Simulation summary

[r²SCAN] Mg6ZrBi in Amm2: interband ε2 at 3 eV = 17, interband ε2 at 5 eV = 3.6
[r²SCAN] LaPdAu2Zn2 in Cmmm: interband ε2 at 3 eV = 9.8, interband ε2 at 5 eV = 6.8
[r²SCAN] SrCu3Se3 in R-3: interband ε2 at 0.5 eV = 23, interband ε2 at 0.75 eV = 9.2, interband ε2 at 1 eV = 4.1, interband ε2 at 1.25 eV = 0.75, interband ε2 at 1.5 eV = 0.16, interband ε2 at 2 eV = 1.1
[r²SCAN] ScPt9Sb2 in P4/mmm: interband ε2 at 0.5 eV = 26, interband ε2 at 0.75 eV = 33, interband ε2 at 1 eV = 24, interband ε2 at 1.25 eV = 26, interband ε2 at 1.5 eV = 23, interband ε2 at 2 eV = 29
[r²SCAN] BaRh2IrGa4 in R-3m: interband ε2 at 0.5 eV = 22, interband ε2 at 0.75 eV = 39, interband ε2 at 1 eV = 34, interband ε2 at 1.25 eV = 19, interband ε2 at 1.5 eV = 14, interband ε2 at 2 eV = 15
[r²SCAN] Ba2Pd6SbAs in R-3m: interband ε2 at 3 eV = 8.6, interband ε2 at 5 eV = 4.9
[r²SCAN] SrIn2Ge2 in P-3m1: interband ε2 at 3 eV = 24, interband ε2 at 5 eV = 8.6
[r²SCAN] Ta2MoB6 in P6/mmm: interband ε2 at 0.5 eV = 191, interband ε2 at 0.75 eV = 117, interband ε2 at 1 eV = 49, interband ε2 at 1.25 eV = 29, interband ε2 at 1.5 eV = 21, interband ε2 at 2 eV = 20
[r²SCAN] V2FeRh in P4/mmm: interband ε2 at 0.5 eV = 79, interband ε2 at 0.75 eV = 48, interband ε2 at 1 eV = 43, interband ε2 at 1.25 eV = 36, interband ε2 at 1.5 eV = 32, interband ε2 at 2 eV = 24
[r²SCAN] NiSbTe in P21/c: interband ε2 at 3 eV = 16, interband ε2 at 5 eV = 7.0
[r²SCAN] LaNiGe3 in I4mm: interband ε2 at 3 eV = 18, interband ε2 at 5 eV = 11
[r²SCAN] LiLa2Ni4Si3 in P-4m2: interband ε2 at 3 eV = 10, interband ε2 at 5 eV = 9.4
[r2SCAN+rVV10] Sr5Ag2N in Fmmm: interband ε2 at 0.5 eV = 31, interband ε2 at 0.75 eV = 24, interband ε2 at 1 eV = 19, interband ε2 at 1.25 eV = 13, interband ε2 at 1.5 eV = 8.0, interband ε2 at 2 eV = 4.6
[r²SCAN] Ba2CaRuO6 in Fm-3m: interband ε2 at 0.5 eV = 1.3, interband ε2 at 0.75 eV = 0.17, interband ε2 at 1 eV = 0.15, interband ε2 at 1.25 eV = 0.48, interband ε2 at 1.5 eV = 0.88, interband ε2 at 2 eV = 4.3
[r²SCAN] Ni5GaAl2 in I4/mmm: interband ε2 at 3 eV = 6.9, interband ε2 at 5 eV = 12
[r²SCAN] beta-Au7Ga2: interband ε2 at 3 eV = 8.8, interband ε2 at 5 eV = 4.9